Sr<sub>2</sub>TiO<sub>3</sub>F<sub>2</sub> [P4/nmm], Li on the Sr site, 2c site (0.25, 0.25, 0.4), most favorable growth conditions for this defect; r2SCAN with HSE06 band edges (remark: further charges may be stable); formation energy in the -1 charge state with the Fermi level at the valence band maximum: 1.36 eV
MgCdGe<sub>2</sub>As<sub>4</sub> [I-4], vacant As site, growth conditions giving the lowest defect formation energy; r2SCAN+rVV10 with HSE06 band edges; formation energy in the -3 charge state with the Fermi level at the valence band maximum: 5.51 eV